| formula | symmetry | theory | mean bond length at the Ru site for 8-fold coordination [Å] |
|---|---|---|---|
| NbTa2Ru3 | Cmmm, No. 65 | r²SCAN | 2.771 |